Computed values

Crystal & System & Theory & Remark & Position of the +2/+1 charge transition level relative to the valence-band maximum of 4H-SiC [eV] & +2/+1 transition level below the CBM of 4H-SiC [eV] & (+2/+1) charge transition level above the a-SiO2 VBM [eV] & Depth of the (+2/+1) defect level below the conduction band edge of amorphous SiO2 [eV] & Position of the +1/0 charge transition level relative to the valence-band maximum of 4H-SiC [eV] & +1/0 transition level below the CBM of 4H-SiC [eV] \\
\hline
a C vacancy near the interface of SiO2 on 4H-SiC(11-20) & 2.3 Å into the 4H-SiC from interface 1, at a site bonded to 4 Si & HSE06 & one site in one model; the carrier is trapped on other atoms nearby; involves a charge that breaks a bond of the interface's own; this method missed its lab check & 0.25 & 2.89 & 2.65 & 4.82 & 1.30 & 1.83 \\